Calculated properties

formula & space group & theory & remark & formation energy per atom [eV per atom] \\
\hline
Mg2AgGaSe4 & I-42m, no. 121 & PET-OMat-S (machine-learned potential) & - & -0.85 \\
LaGa2Ge2 & P-3m1, no. 164 & DFT (r2SCAN) & - & -0.49 \\
OsRuAl4 & Pmc2_1, no. 26 & hybrid DFT (HSE06) & doubtful: it includes the strain energy of another functional's geometry & -0.66 \\
CsMo3Te3 & P6_3/m, no. 176 & rev-vdW-DF2 & doubtful: it includes the strain energy of another functional's geometry & -0.47 \\
TiNbNi2 & Imma, no. 74 & DFT (r2SCAN) & - & -0.25 \\
Sr2Au2Sb & Immm & PET-MAD-S 1.6 (machine-learned potential) & - & -0.90 \\
Bi3Te2Se2 & C2/m & hybrid DFT (HSE06) & doubtful: it includes the strain energy of another functional's geometry & -0.24 \\
MgPd3Au3 & P6_3/m, no. 176 & hybrid DFT (HSE06) & doubtful: it includes the strain energy of another functional's geometry & -0.40 \\